First-principles data

We ran harmonic transition-state theory on RPBE//rev-vdW-DF2 on the dissociation of adsorbed SiH4 into adsorbed SiH3 and H on Cl-precovered Mo(110) (5.3 Cl atoms per nm²) (1.12 nm² surface supercell) (remark: the layer rearranges into a higher form than its reference, and a lower one may exist; it may split as it lands) and found that its log10 of the rate constant of the forward reaction in s⁻¹ at 200 °C is 13.0, its log10 of the rate constant of the forward reaction in s⁻¹ at 300 °C is 13.0 and its log10 of the rate constant of the forward reaction in s⁻¹ at 400 °C is 13.0.

We ran harmonic transition-state theory on optB88-vdW//rev-vdW-DF2 on the reaction CH3C(CH3)O* + O* → CH3C(CH2)O* + OH* on Ru(0001) (remark: the same calculation in rev-vdW-DF2 missed its lab check on barriers; the barrier may be too low, as DFT didn't follow the whole path) and found that its log10 of the forward rate constant in s⁻¹ at 200 °C, per site at unit coverages is 4.1, its log10 of the forward rate constant in s⁻¹ at 300 °C, per site at unit coverages is 5.8, its log10 of the forward rate constant in s⁻¹ at 400 °C, per site at unit coverages is 7.0 and its common logarithm of the rate constant of the back reaction in s⁻¹ per site, at 300 °C and unit coverages is 7.3.